Calculated properties

## PbSrF2I2 in R-3m
PET-MAD-S 1.6+D3(BJ) (machine-learned potential) results
formation energy: -2.5 eV per atom

## Sn₄InCuAu₂ in #31, at 1 GPa
rSCAN results
DOS within ~0.4 eV of EF: 0.369 states/eV per atom

## Pt₂Ti₂GeSi in #31
revTPSS results
remark: doubtful: the average over energy may be far from the value at the Fermi level itself, and can even change the other way
DOS within ~0.4 eV of EF: 0.459 states/eV per atom

## Bi₂O₂S in #139
PBE+D3(BJ) results
bulk modulus: 89 GPa

## VMg₇ in #139, -1.2% biaxial strain in the (110) plane
LAK results
DOS within ~0.4 eV of EF: 0.422 states/eV per atom
maximum local spin moment: 2.775 μ_B

## Cd₈S₇Se in #156
DFT (PBEsol) results
formation energy: -0.6 eV per atom

## InGa3Te4 in P3m1, on the lattice of InGa3Se4
PBE+D3(BJ) results
remark: without LO-TO splitting
highest phonon wavenumber at q = 0 (without LO–TO splitting): 325 cm-1

## Sn₈PtPd in #21, +3% uniaxial strain along [100]
DFT (PBE) results
volume: 26 Å^3/atom

## NbTaAg₂O₆ in #146
DFT (PBEsol) results
harmonic mean of the directional hole effective masses: 1.715 m_0

## Ga₂In₅SbAs₆ in #160
DFT (PBE) results
remark: doubtful: it includes the strain energy of another functional's geometry
formation energy: -0.2 eV per atom

## AlGa₂As₂Sb in #8
PET-OMAD-S+D3(BJ) (machine-learned potential) results
formation energy: -0.2 eV per atom

## Al₃CuNi₂ in #6, +1.5% biaxial strain in the (100) plane, other dimensions held
EAM (force field) results
remark: doubtful: it relaxed to a cell whose proportions differ from the given one's by over 8%
strain energy Es: 3.910 meV/atom
mean in-plane normal stress in the tension-positive convention: 2.969 GPa